Task: estimate the Boltzmann equation in PET-MAD, on a structure that the potential relaxed and DFT didn't result for Ba2CdAs2 in Cmc2_1 (temperature: 300).
Answer: average lattice thermal conductivity at room temperature from the Boltzmann transport equation with a machine-learned potential 1.17 W/(m K), highest principal lattice thermal conductivity at room temperature from the Peierls–Boltzmann equation with a machine-learned force field 1.62 W/(m K), MLIP-BTE phonon thermal conductivity at room temperature, minimised over all directions 0.81 W/(m K), κph anisotropy ratio (max/min, 300 K, MLFF + BTE) 2.01, MLIP-BTE average κ_lat at room temperature with no isotope scattering 1.17 W/(m K) and mean frequency-normalised phonon linewidth at room temperature from MLIP-based Boltzmann transport 2.7 %

Task: estimate the Boltzmann equation in PET-MAD, on a structure that the potential relaxed and DFT didn't result for NaZnP in P6_3/mmc (temperature: 300).
Answer: average lattice thermal conductivity at room temperature from the Boltzmann transport equation with a machine-learned potential 3.31 W/(m K), highest principal lattice thermal conductivity at room temperature from the Peierls–Boltzmann equation with a machine-learned force field 4.44 W/(m K), MLIP-BTE phonon thermal conductivity at room temperature, minimised over all directions 1.04 W/(m K), κph anisotropy ratio (max/min, 300 K, MLFF + BTE) 4.29, MLIP-BTE average κ_lat at room temperature with no isotope scattering 3.38 W/(m K) and mean frequency-normalised phonon linewidth at room temperature from MLIP-based Boltzmann transport 2.7 %